Calculated properties

Calculations on Nb2TaTi4CuPb2Ba4O22 in No. 123 with r2SCAN yield a mean atomic volume of 14 Å³ per atom.

With r2SCAN+U, we obtain for a (310) slab of Mg4CuO5 in No. 58 a surface energy σ of 1.1 J/m2.

With HSE06, we obtain for Sr3BeIn8I32 in P1 a calculated band gap of 2.5 eV.

Calculations on Ca2Sr2BaSi2N6 in No. 15 with an estimate of Ce³⁺'s light (r2SCAN+U ΔSCF and a learned potential's force constants) yield an estimated Ce³⁺ Stokes shift of 0.69 eV and an estimated FWHM of each of the two Ce³⁺ emission bands at 300 K of 339 meV.

With r2SCAN, we obtain for LaMoSbO6 in P21/m a net magnetization of 0.0 μB per atom.

With r2SCAN, we obtain for HfCr2InK2S8 in No. 12 a G of 19 GPa and an E of 48 GPa.

Calculations on RbAc6P5Te2 in P63/mmc with HSE06 yield a calculated minimum vertical gap between the valence and conduction bands of 1.03 eV, a density of 6.46 g cm⁻³ and a decomposition energy (negative if stable) of 27 meV atom⁻¹.

With r2SCAN, we obtain for magnesium heptaboride in No. 74 a net magnetization of 0.0 μB per atom.

Calculations on the (130) surface of SrPb2S3 in Immm with r2SCAN+rVV10 yield a surface energy σ of 0.4 J/m2.

With r2SCAN, at 300 K with vibrations, we obtain for OsRuLaSi2 in No. 119 a phonon-corrected volume V at 300 K from the r2SCAN meta-GGA of 18.07 Å³ per atom.

Calculations on a (20-21) slab of Fe2Cr in No. 164 with r2SCAN yield a work function φ of 4.1 eV.

Calculations on CsGaPo2 in I4/mcm with HSE06 yield a net magnetization of 0.0 μB per atom.